DFT results

With DFT-r2SCAN, we obtain for monoclinic GaAl2Pt3Y6 (C2, no. 5) an average distance from Al to its 2 nearest neighbors of 2.663 Å and an average distance from Ga to its 2 nearest neighbors of 2.769 Å.

Calculations on triclinic In2Al2N2PAs (P1, no. 1) with DFT-r2SCAN yield an average distance from Al to its 2 nearest neighbors of 1.909 Å.

With DFT-r2SCAN, we obtain for monoclinic Al2Ga4N4SbP (Cm, no. 8) an average distance from Al to its 2 nearest neighbors of 1.923 Å.